## tetragonal BaHfN₂ (001) (P4/nmm)
r2SCAN results
remark: on (001), C next to Ba, H to N
r2SCAN final-state (FS) energy of CH₄ split into neighbouring adsorbates: 0.03 eV

## triclinic C₈Hf₁₅MgN₈ (001) (P1)
r2SCAN results
remark: on the MgHf3CN3 side of (001), C next to Hf, H to C
r2SCAN final-state (FS) energy of CH₄ split into neighbouring adsorbates: 0.06 eV

## FeSi-type ruthenium monosilicide (100)
r2SCAN results
remark: on (100), nearest to Ru
r2SCAN final-state (FS) energy of CH₄ split into neighbouring adsorbates: 0.41 eV

## trigonal Au₈Co₁₂IrNi₁₂ (0001) (P3̄)
r2SCAN results
remark: on the IrAu2 side of (0001), next to Ir
r2SCAN final-state (FS) energy of CH₄ split into neighbouring adsorbates: -0.09 eV

## triclinic Al₁₅C₃₂HfLu₂₀Pa₃Zr (001) (P1)
r2SCAN results
remark: on the LuAl7 side of (001), C next to Lu, H to C
r2SCAN final-state (FS) energy of CH₄ split into neighbouring adsorbates: 0.32 eV

## tetragonal B₄C₄LiTh (001) (P4/mnc)
r2SCAN results
remark: on (001), C next to Th, H to Li and Th
r2SCAN final-state (FS) energy of CH₄ split into neighbouring adsorbates: -0.88 eV

## Mg2ZnN2 (P63/mmc), (10-10) surface
r2SCAN results
remark: on (10−10), C next to Mg, H to N
r2SCAN final-state (FS) energy of CH₄ split into neighbouring adsorbates: -0.40 eV

## rhombohedral AlO₃Rh (0001) (R3̄)
r2SCAN results
remark: on (0001), C next to Al, H to O
r2SCAN final-state (FS) energy of CH₄ split into neighbouring adsorbates: -0.04 eV

## hexagonal Ru₃Sc₅ (0001) (P6₃/mcm)
r2SCAN results
remark: on (0001), next to Ru and Sc
r2SCAN final-state (FS) energy of CH₄ split into neighbouring adsorbates: -0.81 eV

## B20 rhodium silicide (100) (P2₁3)
r2SCAN results
remark: on (100), C next to Rh, H to Rh and Si
r2SCAN final-state (FS) energy of CH₄ split into neighbouring adsorbates: 0.76 eV

## La3Pd4Zn7 (C2/m), (001) surface
r2SCAN results
remark: on (001), next to La and Pd
r2SCAN final-state (FS) energy of CH₄ split into neighbouring adsorbates: 0.66 eV

## Li5RhPd4In6 (F-43m), (110) surface
r2SCAN results
remark: on the Li2RhPd2In3 side of (110), C next to Rh, H to Pd and Rh
r2SCAN final-state (FS) energy of CH₄ split into neighbouring adsorbates: 0.25 eV